Calculated properties

monoclinic YC (yttrium monocarbide) [C2/m, #12]
functional: r2SCAN+rVV10
nearest neighbours (C–C): 1.44 Å
nearest neighbours (Y–C): 2.31 Å

orthorhombic Ga8 Pd3 Y3 [Immm, #71]
functional: r2SCAN
resistivity times mean free path along worst axis: 28.4 ×10⁻¹⁶ Ω m²

tetragonal Mg5 Zr3 [P4/mmm, #123]
functional: r2SCAN
volume: 22.7 Å³ per atom

Al(C4O4)(OH)·3H2O [P-1]
functional: r2SCAN+rVV10
field gradient Vzz (Al): 0.68 ×10²¹ V/m²
field gradient's asymmetry (Al): 0.40
quadrupole coupling size (Al): 2.42 MHz
highest NQR line (Al): 0.705 MHz

novgorodovaite (Ca<sub>2</sub>(C<sub>2</sub>O<sub>4</sub>)Cl<sub>2</sub>·2H<sub>2</sub>O)
functional: r2SCAN
elastic constant (C11): 148 GPa
elastic constant (C12): 41.9 GPa
elastic constant (C13): 23.2 GPa
elastic constant (C22): 99.0 GPa
elastic constant (C23): 20.1 GPa
elastic constant (C33): 58.5 GPa

tetragonal Au1 Sr6 Zn1 [I4/mmm, #139]
functional: r2SCAN
formation energy: -0.23 eV per atom

orthorhombic Al1 B4 Pu1 [Pbam, #55]
functional: r2SCAN
field gradient Vzz (Al): 1.20 ×10²¹ V/m²
field gradient's asymmetry (Al): 0.37
quadrupole coupling size (Al): 4.27 MHz
highest NQR line (Al): 1.25 MHz

Ba3As2O [Pbam]
functional: r2SCAN+rVV10
electron density of states mass: 2.3 m_e
effective density of conduction states at 300 K: 9e+19 per cm³
distance to the next conduction band: 0.00 eV
hole mass: 0.55 m_e
hole density of states mass: 0.69 m_e
effective density of valence states at 300 K: 1.4e+19 per cm³

cubic In1 Li1 Pd1 Rh1 [F-43m, #216]
functional: r2SCAN
plasma frequency: 5.40 eV
rms Fermi velocity: 8.28 ×10⁵ m/s
resistivity times mean free path: 15.1 ×10⁻¹⁶ Ω m²

rhombohedral Ag2 Bi1 I6 Tl1 [R3, #146]
functional: r2SCAN+rVV10
electrons per atom (filled shells, Tl 6s): 2.0
band centre from the valence band top (filled shells, Tl 6s): -4.34 eV
electrons per atom (filled shells, Tl 6p): 1.0
electrons per atom (filled shells, Ag 4d): 9.9
band centre from the valence band top (filled shells, Ag 4d): -2.97 eV
electrons per atom (filled shells, Bi 6s): 2.0

monoclinic Cl1 Cu2 Hg1 I3 [Cm, #8]
functional: r2SCAN+rVV10
hole mass (along b): 0.79 m_e
hole mass (at 25° from the normal to the ab plane): 1.4 m_e
hole mass (at 11° from [10−1]): 2.6 m_e

monoclinic La8 N5 [C2/m, #12]
functional: r2SCAN
magnetic moment: 0.00 μB per atom

orthorhombic Cu1 Mn1 Nb1 S4 [Imma, #74]
functional: r2SCAN
nearest neighbours (Cu–S): 2.26 Å
nearest neighbours (Mn–S): 2.45 Å
nearest neighbours (Nb–S): 2.47 Å

tetragonal Cu1 F2 La2 N2 [I4/mmm, #139]
functional: r2SCAN
colour CIELAB (L*): 43
colour CIELAB (a*): 9
colour CIELAB (b*): 0.00
colour CIELAB (C*): 9

KGdPdO3 [C2/m]
functional: r2SCAN
elastic constant (C44): 25.3 GPa
elastic constant (C55): 31.3 GPa
elastic constant (C66): 66.5 GPa
elastic constant (C15): 19.4 GPa
elastic constant (C25): 6.2 GPa
elastic constant (C35): 3.0 GPa

K3GdTe2O9 [P63/mmc]
functional: r2SCAN
mean Bader charge (K): 0.87 e
mean Bader charge (Gd): 2.24 e
mean Bader charge (Te): 3.38 e
mean Bader charge (O): -1.29 e